1. extra F atom at the dangling bond of a C atom bound to three Si atoms near the interface in model 3 of SiO₂ on the (0001) and (000-1) faces of 4H-SiC, 0.9 Å into the 4H-SiC from interface 2, the C face, (000-1), of 4H-SiC against SiO2: HSE (remark: one site in one model; the site was built around H, so may be tight; a lower structure may be missing; not checked against measurements) defect passivation energy (products minus reactants) for a molecular F₂ reservoir, with EF midway between the VBM and CBM of 4H-SiC -2.78 eV, passivation reaction energy (negative if exothermic) from HF, releasing 1/2 H₂, Fermi level at mid-gap of 4H-SiC 0.12 eV
2. near-interface V_O–F complex for Al-doped HfO₂/SiO₂ on Si(001), 0.5 Å into the amorphous SiO2 from interface 2, the first interface of SiO2 with HfO2: HISS (remark: one site in one model; the passivant doesn't stay bonded at the defect; not checked against measurements) reaction energy ΔE for passivation with a reservoir of F₂ molecules (Fermi level in the middle of the silicon band gap, negative when exothermic) -4.55 eV, defect passivation energy with HF as the reactant and 1/2 H₂ as the byproduct (Fermi energy at the center of the silicon bandgap, negative if exothermic) -1.51 eV